Simulation summary

compound; space group; functional; result; measured
trigonal ThNi5H; P3m1; DFT-r2SCAN; "density 10.14 g/cm³; energy above competing phases 49 meV/atom; cohesive energy 4.80 eV/atom; states at Fermi level 0.81 per eV per atom"; -
RbOH; Cmc21; r2SCAN+rVV10; "density 3.73 g/cm³; energy above competing phases -195 meV/atom; cohesive energy 3.46 eV/atom"; RbOH (P21/m): density = 3.203 g/cm³ (284 K)
cubic LaLuHgCd; F-43m; DFT-r2SCAN; "density 9.56 g/cm³; energy above competing phases 39 meV/atom; cohesive energy 2.86 eV/atom; states at Fermi level 0.78 per eV per atom"; -
cubic PaN2; Fm-3m; DFT-r2SCAN; "density 10.77 g/cm³; energy above competing phases 296 meV/atom; cohesive energy 6.74 eV/atom; states at Fermi level 0.63 per eV per atom"; -